Computed values

At the rev-vdW-DF2 level, GaBr3Cl6 in R-3, no. 148 shows a calculated band gap of 1.99 eV.

According to HSE06 hybrid DFT, Sr2YSbO6 in Fm-3m, no. 225 has a calculated band gap of 5.56 eV.

At the HSE06 hybrid DFT level, Ag2Se in P63/mmc, no. 194 shows a calculated band gap of 0.00 eV. In experiments on Ag2Se (β), the band gap is 0.07 eV.

According to evGW0, K4H3(OH) in Cm has a calculated band gap of 6.82 eV.

At the DFT (PBE) level, ReMnB4 in P-6m2, no. 187 shows a calculated band gap of 0.00 eV.

At the r2SCAN meta-GGA level, SrTh2N2F4 in P-3m1, no. 164 shows a calculated band gap of 2.63 eV.

According to HSE06+D3, In7Zr2Se6Cl9 in P-6, no. 174 has a calculated band gap of 2.34 eV.

According to HSE06 hybrid DFT, CsCuO2 in Cmcm, no. 63 has a calculated band gap of 3.07 eV.

According to HSE06 hybrid DFT, Rh3SBr7 in P3m1 has a calculated band gap of 2.14 eV.

According to r2SCAN meta-GGA, PdInSb in I4/mmm, no. 139 has a calculated band gap of 0.00 eV.

According to r2SCAN+rVV10, ScB3O6 in Ibam, no. 72 has a calculated band gap of 4.33 eV.

At the G0W0 with spin-orbit coupling level, Ba2Zn2As2O in C2/m, no. 12 shows a calculated band gap of 1.62 eV.

According to HSE06 hybrid DFT, K3AlF6 in Fm-3m, no. 225 has a calculated band gap of 8.83 eV.

At the r2SCAN meta-GGA level, NaMgAs in P4/nmm, no. 129 shows a calculated band gap of 1.73 eV.

At the r2SCAN meta-GGA level, Cu4SiS4 in Pa-3, no. 205 shows a calculated band gap of 1.87 eV.

At the HSE06 hybrid DFT level, AgAlCl4 in I-4 shows a calculated band gap of 5.17 eV.